DFT results

OFR2 run on Rb2LiIrI6 (P-3m1, #164), at p = 2 GPa finished: calculated smallest direct gap = 1.315 eV
DFT (r2SCAN) run on SrMg2N2 (P-3m1) finished: calculated band gap = 2.42 eV
DFT (r2SCAN) run on W2O2I3Br5 (P1, #1) finished: calculated band gap = 0.61 eV
DFT (r2SCAN) run on Al3B2As4Sb (R3m) finished: lowest optical phonon at the zone centre (negative if imaginary) = 43.68 cm⁻¹
PBE0 run on Ra2ZrTiO6 (Fm-3m, #225) finished: calculated band gap = 4.59 eV
DFT (PBEsol) run on Be2C3 (Pnnm, #58) (remark: without LO-TO splitting) finished: highest zone-center phonon = 1862 cm-1
PET-MAD-S 1.6 (machine-learned potential) run on In2Al3As2Sb3 (Imm2, #44) (remark: without LO-TO splitting) finished: highest zone-center phonon = 343 cm-1
DFT (PBEsol) run on TaRuO4 (Cmmm) finished: magnetic moment = 0.04 μB/atom
r²SCAN-L run on AuIn2 (Fm-3m), +1% biaxial strain in the (110) plane finished: density of states within about 0.2 eV of the Fermi level = 0.356 states/eV per atom, mean Fermi velocity = 11.54 10⁵ m/s, energy relative to the unstrained cell = -1.036 meV/atom, mean in-plane stress, positive in tension = 0.726 GPa
MS1 run on Pt2Zn2Si (P-3m1, #164) finished: formation energy = -0.49 eV/atom
DFT (PBEsol) run on Ag2GaAlO4 (I-4, #82) (remark: doubtful: the gap is so narrow that the bands may be inverted) finished: electron effective mass = 0.23 m_e
DFT (r2SCAN) run on thallium cobalt trichloride (TlCoCl3) (P6_3/mmc, #194), -0.8% isotropic strain within the (10-10) plane (remark: doubtful: the cells may be in different spin or electronic states, so their differences needn't come from the stated change) finished: lowest optical phonon at the zone centre (negative if imaginary) = -293.3 cm⁻¹
N12 run on BaSrAg2P2 (P-3m1) (remark: without LO-TO splitting) finished: highest zone-center phonon = 243 cm-1
DFT (r2SCAN) run on BaAs (P-6m2, #187) finished: density = 4.825 g/cm³, mean distance to the nearest neighbour = 2.997 Å, lattice constant a = 5.174 Å, lattice constant c = 6.300 Å, mean distance from the As site to its first shell of neighbours = 2.607 Å
SevenNet-0 (machine-learned potential) run on Mg2Cd2Zn2Te5S (C2) finished: bulk modulus = 40 GPa
DFT (PBEsol) run on Hf2WGa3 (R-3m, #166), using the Hf2WAl3 cell parameters (remark: without LO-TO splitting) finished: highest zone-center phonon = 311 cm-1